DFT results

MnPt₂Ni₉ (P-3m1, no. 164) was studied in AM05 (remark: doubtful: it includes the strain energy of another functional's geometry), where its mixing energy relative to MnNi₃ and PtNi₃ in the Pm-3m structure equals 6.104 meV atom⁻¹.